{"compound": "amorphous InGaZnO₄", "system": "Ga atom (with a share of the trapped electrons; neighbours O at 1.86, 1.89 and 1.91 Å; nearest metal Ga at 2.71 Å; 1.53 Å from the defect) at an O vacancy (charge 0; the missing O was bonded to 1 In, 2 Ga and 1 Zn; nearest metals Ga at 1.5 Å, Ga at 1.7 Å, Zn at 2.2 Å, In at 2.4 Å and Ga at 3.5 Å)", "method": "LAK ΔSCF on r2SCAN geometries", "remark": "not checked against measurements; a learned potential made the glass", "core-level Ga 2p binding-energy shift (relative to its element's mean in the defect-free film) [eV]": -0.55}